Simulation summary

Calculations on triclinic YAl2AsSe6 (space group P1) with DD-r²SCANH with spin-orbit coupling yield an excess of the least direct gap over the band gap by DD-r2SCANH of 0.00 eV. Calculations on TlInTe (space group P-3m1) (wavelength: 633, thickness: 10) with PBEsol, from the optical spectrum yield a plasma energy of the free electrons of 3.69 eV.